clean tungsten (110) surface, MoOF4 adsorbed on a full inhibitor layer of butanethiol (bound by BuSH → C4H9S* + ½ H2; 6.1 per nm²), less one molecule per cell,, surface cell area 1.48 nm²
functional: r²SCAN+rVV10
remark: it binds more strongly between the inhibitors; the adsorbed precursor is ionized, so this holds only at about one per cell; the reference layer relaxed to a lower form
smallest separation between an Mo atom of the molecule and an H atom of an inhibitor: 3.01 Å
Δz of the precursor's Mo from the undisturbed layer's top heavy atom, positive above it: 0.6 Å
Bader charge of the adsorbate: -0.81 e

clean molybdenum (110) surface, MoO2Cl2 adsorbed on a full inhibitor layer of (dimethylamino)dimethyl(octyl)silane (bound by SiMe2(nOct)(NMe2) → SiC12H28N* + ½ H2; 2.6 per nm²), less one molecule per cell,, surface cell area 1.54 nm²
functional: r²SCAN+rVV10
remark: it binds more strongly between the inhibitors; the adsorbed precursor is ionized, so this holds only at about one per cell
smallest separation between an Mo atom of the molecule and an H atom of an inhibitor: 3.05 Å
Δz of the precursor's Mo from the undisturbed layer's top heavy atom, positive above it: -1.7 Å
Bader charge of the adsorbate: -0.59 e

bare Co(0001), MoO2Cl2 adsorbed on a full inhibitor layer of butanal (bound by butanal → C4H7O* + ½ H2; 6.1 per nm²), less one molecule per cell,, 1.47 nm² cell
functional: r²SCAN+rVV10
remark: it binds more strongly between the inhibitors; the reference layer relaxed to a lower form
smallest separation between an Mo atom of the molecule and an H atom of an inhibitor: 3.07 Å
Δz of the precursor's Mo from the undisturbed layer's top heavy atom, positive above it: 2.8 Å
Bader charge of the adsorbate: -0.26 e

clean TiN(100), MoO2Cl2 adsorbed on a full inhibitor layer of 1-octanethiol (bound by OctSH → C8H17S* + ½ H2; 5.6 per nm²), less one molecule per cell,, surface cell area 1.78 nm²
functional: r²SCAN+rVV10
remark: the adsorbed precursor has a lower state, perhaps behind a barrier; the reference layer relaxed to a lower form
smallest separation between an Mo atom of the molecule and an H atom of an inhibitor: 3.10 Å
Δz of the precursor's Mo from the undisturbed layer's top heavy atom, positive above it: 1.3 Å
Bader charge of the adsorbate: -0.19 e

w-CoO(0001) with a bridging OH density of 5.7 × 10¹⁴ cm⁻² (Co native oxide model), MoO2Cl2 adsorbed on a full inhibitor layer of butanethiol (bound by BuSH + OH* → C4H9S* + H2O; 5.7 per nm²), less one molecule per cell,, surface cell area 1.40 nm²
functional: r²SCAN+rVV10
remark: it binds more strongly between the inhibitors
smallest separation between an Mo atom of the molecule and an H atom of an inhibitor: 3.08 Å
Δz of the precursor's Mo from the undisturbed layer's top heavy atom, positive above it: 1.1 Å
Bader charge of the adsorbate: -0.18 e

a-Al2O3 (7.2 OH/nm²), MoO2Cl2 adsorbed on a full inhibitor layer of (dimethylamino)dimethyl(octyl)silane (bound by SiMe2(nOct)(NMe2) + H* → SiC10H23* + C2H7N; 2.7 per nm²), less one molecule per cell,, surface cell area 1.11 nm²
functional: r²SCAN+rVV10
remark: it binds more strongly between the inhibitors; one patch of a glass that a learned potential made; the slab has a lower form
smallest separation between an Mo atom of the molecule and an H atom of an inhibitor: 3.02 Å
Δz of the precursor's Mo from the undisturbed layer's top heavy atom, positive above it: -0.9 Å
Bader charge of the adsorbate: -0.02 e